Computed values

At the r2SCAN+D3(BJ) level, a two-dimensional structure of skippenite (Bi2Se2Te) (3 layers thick) shows an EA of 4.73 eV. According to r²SCAN, the (010) surface of TaNbP2 [Pc] (14.1 Å film) has an EA of 3.94 eV. At the GGA-PBE level, a bronze-phase titanium dioxide(001) slab (18.8 Å thick layer) shows an EA of 4.52 eV. When TiO2 (rutile, P42/mnm) is measured, the electron affinity is 4 eV (single crystal, derived from Au barrier height, assuming effective mass 9 m0, Au Schottky barrier). According to rev-vdW-DF2, a sheet of Sn4S3Se [Pm] (2 layers) (remark: doubtful) has an EA of 3.66 eV.